| Compound | Symmetry | Method | Remark | Result |
|---|---|---|---|---|
| LaCrPoO6 | P-31c | r2SCAN shifted to the HSE06 gap | - | theoretical onset above band gap 0.12 eV; onset of direct absorption at 10 per μm 2.30 eV; direct absorption at 589 nm 0.00 per μm; efficiency of an ideal solar cell 0.5 μm thick by direct absorption 16.1 % |
| silver hafnium telluride Ag2HfTe3 | C2/m | r2SCAN+rVV10 shifted to the HSE06 gap | - | theoretical onset above band gap 0.24 eV; onset of direct absorption at 10 per μm 1.71 eV; direct absorption at 589 nm 19 per μm; efficiency of an ideal solar cell 0.5 μm thick by direct absorption 26.0 % |
| K4CuP2S8 | P-1 | r2SCAN+rVV10 shifted to the HSE06 gap | - | theoretical onset above band gap 0.04 eV; onset of direct absorption at 10 per μm 1.97 eV; direct absorption at 589 nm 0.00 per μm; efficiency of an ideal solar cell 0.5 μm thick by direct absorption 8.6 % |
| Na2BaOTe | P4/mmm | r2SCAN+rVV10 shifted to the HSE06 gap | - | theoretical onset above band gap 0.61 eV; onset of direct absorption at 10 per μm 3.91 eV; direct absorption at 589 nm 0.00 per μm; efficiency of an ideal solar cell 0.5 μm thick by direct absorption 2.6 % |
| rubidium calcium hafnium telluride Rb2CaHfTe4 | P2/m | r2SCAN+rVV10 shifted to the HSE06 gap | - | theoretical onset above band gap 0.10 eV; onset of direct absorption at 10 per μm 2.45 eV; direct absorption at 589 nm 0.94 per μm; efficiency of an ideal solar cell 0.5 μm thick by direct absorption 24.6 % |
| Ba3Ge2As4 | C2/c | r2SCAN+rVV10 shifted to the HSE06 gap | - | theoretical onset above band gap 0.28 eV; onset of direct absorption at 10 per μm 1.80 eV; direct absorption at 589 nm 16 per μm; efficiency of an ideal solar cell 0.5 μm thick by direct absorption 24.8 % |
| Rb8O3F2 | C2/m | r2SCAN+rVV10 shifted to the HSE06 gap | - | theoretical onset above band gap 0.21 eV; onset of direct absorption at 10 per μm 2.99 eV; direct absorption at 589 nm 0.85 per μm; efficiency of an ideal solar cell 0.5 μm thick by direct absorption 18.9 % |
| lanthanum manganese gallium oxide La2MnGaO6 | P2_1/c | r2SCAN+U shifted to the HSE06 gap | - | theoretical onset above band gap 0.51 eV; onset of direct absorption at 10 per μm 3.10 eV; direct absorption at 589 nm 0.00 per μm; efficiency of an ideal solar cell 0.5 μm thick by direct absorption 3.8 % |
| intermetallic Hf2Pd2AlBi | I-42d | r2SCAN shifted to the HSE06 gap | - | theoretical onset above band gap 0.47 eV; onset of direct absorption at 10 per μm 1.48 eV; direct absorption at 589 nm 42 per μm; efficiency of an ideal solar cell 0.5 μm thick by direct absorption 12.2 % |
| sodium zinc uranium nitride Na4ZnU3N8 | R-3m | r2SCAN shifted to the HSE06 gap | - | theoretical onset above band gap 0.20 eV; onset of direct absorption at 10 per μm 3.25 eV; direct absorption at 589 nm 0.00 per μm; efficiency of an ideal solar cell 0.5 μm thick by direct absorption 9.3 % |
| lithium chromium zirconium sulfide LiCrZrS4 | Imma | r2SCAN shifted to the HSE06 gap | - | theoretical onset above band gap 0.05 eV; onset of direct absorption at 10 per μm 2.49 eV; direct absorption at 589 nm 3.0 per μm; efficiency of an ideal solar cell 0.5 μm thick by direct absorption 22.8 % |
| Ba2PbTe3 | Immm | r2SCAN shifted to the HSE06 gap with spin–orbit coupling | - | theoretical onset above band gap 0.10 eV; onset of direct absorption at 10 per μm 1.88 eV; efficiency of an ideal solar cell 0.5 μm thick by direct absorption 24.2 % |
| TlDyP2Se6 | P21 | r2SCAN+rVV10 shifted to the HSE06 gap | 4f levels left out | theoretical onset above band gap 0.36 eV; onset of direct absorption at 10 per μm 2.88 eV; direct absorption at 589 nm 0.00 per μm; efficiency of an ideal solar cell 0.5 μm thick by direct absorption 11.7 % |
| RbBeCrS3 | Cmcm | r2SCAN shifted to the HSE06 gap | - | theoretical onset above band gap 0.08 eV; onset of direct absorption at 10 per μm 2.53 eV; direct absorption at 589 nm 0.00 per μm; efficiency of an ideal solar cell 0.5 μm thick by direct absorption 13.4 % |
| Sr2YbAsCl3 | P4/mmm | r2SCAN+rVV10 shifted to the HSE06 gap | - | theoretical onset above band gap 0.00 eV; onset of direct absorption at 10 per μm 2.12 eV; direct absorption at 589 nm 8.6 per μm; efficiency of an ideal solar cell 0.5 μm thick by direct absorption 21.5 % |
| T′-phase La2CuO4 | - | r2SCAN shifted to the HSE06 gap | - | theoretical onset above band gap 0.68 eV; onset of direct absorption at 10 per μm 3.02 eV; direct absorption at 589 nm 0.00 per μm; efficiency of an ideal solar cell 0.5 μm thick by direct absorption 4.7 % |
| rhombohedral ZnIn2S4 | R3m | r2SCAN+rVV10 shifted to the HSE06 gap | - | theoretical onset above band gap 0.61 eV; onset of direct absorption at 10 per μm 2.64 eV; direct absorption at 589 nm 3.5 per μm; efficiency of an ideal solar cell 0.5 μm thick by direct absorption 24.6 % |
| calcium yttrium molybdenum oxide Ca2YMoO6 | P2_1/c | r2SCAN+U shifted to the HSE06 gap | - | theoretical onset above band gap 0.60 eV; onset of direct absorption at 10 per μm 2.05 eV; direct absorption at 589 nm 12 per μm; efficiency of an ideal solar cell 0.5 μm thick by direct absorption 10.1 % |
| Ag6Se2S | C2/c | r2SCAN shifted to the HSE06 gap | - | theoretical onset above band gap 0.10 eV; onset of direct absorption at 10 per μm 2.44 eV; direct absorption at 589 nm 2.6 per μm; efficiency of an ideal solar cell 0.5 μm thick by direct absorption 27.2 % |
| C16H11N3 | P-1 | r2SCAN+rVV10 shifted to the HSE06 gap | - | theoretical onset above band gap 0.05 eV; onset of direct absorption at 10 per μm 2.84 eV; direct absorption at 589 nm 0.00 per μm; efficiency of an ideal solar cell 0.5 μm thick by direct absorption 10.2 % |
| Nd2Mn3Sb4S12 | P-1 | r2SCAN shifted to the HSE06 gap | 4f levels left out | theoretical onset above band gap 0.36 eV; onset of direct absorption at 10 per μm 2.55 eV; direct absorption at 589 nm 1.0 per μm; efficiency of an ideal solar cell 0.5 μm thick by direct absorption 16.4 % |
| potassium copper neptunium sulfide K2Cu2NpS4 | C2/m | r2SCAN shifted to the HSE06 gap | - | theoretical onset above band gap 0.23 eV; onset of direct absorption at 10 per μm 2.37 eV; direct absorption at 589 nm 4.1 per μm; efficiency of an ideal solar cell 0.5 μm thick by direct absorption 22.1 % |
| BaCa2BiAs | P4mm | r2SCAN shifted to the HSE06 gap with spin–orbit coupling | - | theoretical onset above band gap 0.13 eV; onset of direct absorption at 10 per μm 2.08 eV; direct absorption at 589 nm 12 per μm; efficiency of an ideal solar cell 0.5 μm thick by direct absorption 28.1 % |
| potassium calcium chromium oxide KCaCrO4 | P2_1/m | r2SCAN+U shifted to the HSE06 gap | - | theoretical onset above band gap 0.25 eV; onset of direct absorption at 10 per μm 5.06 eV; direct absorption at 589 nm 0.00 per μm; efficiency of an ideal solar cell 0.5 μm thick by direct absorption 7.4 % |
| strontium palladium telluride SrPdTe | I4_1md | r2SCAN+rVV10 shifted to the HSE06 gap | - | theoretical onset above band gap 0.70 eV; onset of direct absorption at 10 per μm 2.01 eV; direct absorption at 589 nm 14 per μm; efficiency of an ideal solar cell 0.5 μm thick by direct absorption 11.0 % |
| Sr2EuTe3 | P-3m1 | r2SCAN+rVV10 shifted to the HSE06 gap | - | theoretical onset above band gap 0.27 eV; onset of direct absorption at 10 per μm 1.94 eV; direct absorption at 589 nm 11 per μm; efficiency of an ideal solar cell 0.5 μm thick by direct absorption 21.1 % |
| strontium vanadium molybdenum oxide SrVMoO6 | P1 | r2SCAN+U shifted to the HSE06 gap | - | theoretical onset above band gap 0.07 eV; onset of direct absorption at 10 per μm 4.85 eV; direct absorption at 589 nm 0.00 per μm; efficiency of an ideal solar cell 0.5 μm thick by direct absorption 9.4 % |
| francium gadolinium copper sulfide FrGd2CuS4 | Cmcm | r2SCAN+rVV10 shifted to the HSE06 gap | - | theoretical onset above band gap 0.84 eV; onset of direct absorption at 10 per μm 3.27 eV; direct absorption at 589 nm 0.61 per μm; efficiency of an ideal solar cell 0.5 μm thick by direct absorption 13.1 % |
| Na9U3Si4O20F2 | P2/m | r2SCAN+U shifted to the HSE06 gap | - | theoretical onset above band gap 2.45 eV; onset of direct absorption at 10 per μm 4.85 eV; direct absorption at 589 nm 0.00 per μm; efficiency of an ideal solar cell 0.5 μm thick by direct absorption 0.7 % |
| C15H13NiS4 | P-1 | r2SCAN+rVV10 shifted to the HSE06 gap | - | theoretical onset above band gap 0.03 eV; onset of direct absorption at 10 per μm 1.81 eV; direct absorption at 589 nm 0.024 per μm; efficiency of an ideal solar cell 0.5 μm thick by direct absorption 12.1 % |
| Cs3YBi2S6 | C2/m | r2SCAN+rVV10 shifted to the HSE06 gap | - | theoretical onset above band gap 0.54 eV; onset of direct absorption at 10 per μm 3.33 eV; direct absorption at 589 nm 0.00 per μm; efficiency of an ideal solar cell 0.5 μm thick by direct absorption 2.8 % |
| Rb2BO3 | P6_3/mmc | r2SCAN shifted to the HSE06 gap | - | theoretical onset above band gap 0.11 eV; onset of direct absorption at 10 per μm 2.18 eV; direct absorption at 589 nm 0.00 per μm; efficiency of an ideal solar cell 0.5 μm thick by direct absorption 13.1 % |